InVP2Cl2 [Pm]
functional: PBE+D3(BJ)
total magnetic moment per atom: 0.33 μ_B/atom

MnBiSbTe4, free-standing 2D crystal
functional: DFT-LDA
total magnetic moment per atom: 0.71 μ_B/atom

sodium gadolinium bromide (Na3GdBr6) [R3], +1.5% uniaxial deformation along [0001], cell otherwise fixed
functional: HSEsol
total magnetic moment per atom: 0.70 μ_B/atom

RbMoIn2F6 [Fm-3m]
functional: DFT (PBE)
total magnetic moment per atom: 0.30 μ_B/atom

vanadium chromium nitride (V2CrN3) [Immm]
functional: DFT (PBE)
remark: doubtful
total magnetic moment per atom: 0.06 μ_B/atom

strontium ruthenium titanium oxide (SrRu2TiO6) [P4/mmm]
functional: r2SCAN meta-GGA
total magnetic moment per atom: 0.40 μ_B/atom

cubic CrN
functional: SCAN
remark: not the ground state
total magnetic moment per atom: 1.48 μ_B/atom

1T-CrSe2, -0.75% (0001) biaxial strain
functional: DFT-LDA
total magnetic moment per atom: 0.71 μ_B/atom

barium cobalt vanadium oxide (Ba2CoVO6) [Pmm2]
functional: AM05+U
total magnetic moment per atom: 0.32 μ_B/atom

TbAl4 intermetallic [Imma]
functional: r2SCAN+D3(BJ)
total magnetic moment per atom: 1.19 μ_B/atom

InVCSn [P3m1]
functional: DFT (PBEsol)
total magnetic moment per atom: 0.14 μ_B/atom

Ni
functional: DFT (PBE)
total magnetic moment per atom: 0.61 μ_B/atom
expt.: saturation moment per atom = 0.6 μB (bulk value)